a (11$\bar{2}$0)-oriented trigonal HgSbAs surface (space group P3m1, #156) (t$_{film}$ = 15.8 Å) was studied in hybrid DFT (HSE06) (remark: doubtful: it includes the strain energy of another functional's geometry), where its E$_{surf}$ equals 0.1 J/m².
Within hybrid DFT (HSE06), a (101)-oriented tetragonal intermetallic YbPb surface (space group P4/mmm, #123) (t$_{film}$ = 8.3 Å) (remark: doubtful: it includes the strain energy of another functional's geometry) is found to have an E$_{surf}$ of 0.5 J/m².
a (100)-oriented tetragonal silver arsenide Ag$_{8}$As surface (space group I4/mmm, #139) (t$_{film}$ = 4.3 Å) was studied in MACE-MPA-0 (machine-learned potential), where its E$_{surf}$ equals 0.8 J/m².
Within DFT (r2SCAN), a (100)-oriented orthorhombic Cu$_{2}$GeSe$_{2}$Te surface (space group Imm2, #44) (t$_{film}$ = 8.1 Å) is found to have an E$_{surf}$ of 0.4 J/m².
a (100)-oriented tetragonal intermetallic CaRhBi$_{2}$ surface (space group P4/nmm, #129) (t$_{film}$ = 9.0 Å) was studied in DFT (LDA) (remark: doubtful: it includes the strain energy of another functional's geometry), where its E$_{surf}$ equals 0.7 J/m².
Within BEEF-vdW, a (110)-oriented cubic gold antimonide AuSb surface (space group Fm$\bar{3}$m, #225) (t$_{film}$ = 4.0 Å) is found to have an E$_{surf}$ of 0.6 J/m².
a (100)-oriented tetragonal MgAl$_{2}$GeN$_{4}$ surface (space group I$\bar{4}$2m, #121) (t$_{film}$ = 11.3 Å) was studied in DFT (LDA) (remark: doubtful: it includes the strain energy of another functional's geometry), where its E$_{surf}$ equals 3.8 J/m².
a (110)-oriented half-Heusler HfRuSb surface (t$_{film}$ = 17.7 Å) was studied in HISS (remark: doubtful: it includes the strain energy of another functional's geometry), where its E$_{surf}$ equals 1.6 J/m².